## C14H8ClCuN4 in P2/c
r2SCAN+rVV10 results
CBM effective mass: 5.30 m₀

## ordered Ba0.5Sr0.5AuIn in P-3m1
r2SCAN results
ρλ figure of merit along the worst transport axis: 21.5 ×10⁻¹⁶ Ω m²

## VW2Si6 in C222
r2SCAN results
electron occupation of the 3d subshell per vanadium atom: 4.3
V 3d-band center vs. EF (occupied states): -2.17 eV
electron occupation of the 5d subshell per tungsten atom: 5.5
W 5d-band center vs. EF (occupied states): -3.56 eV
electron occupation of the 3p subshell per silicon atom: 2.7
Si 3p-band center vs. EF (occupied states): -5.30 eV

## Sc4Rh2CuAg in R-3m
r2SCAN results
distance between the nearest scandium and copper atoms: 2.76 Å
distance between the nearest scandium and rhodium atoms: 2.77 Å
distance between the nearest scandium and silver atoms: 2.85 Å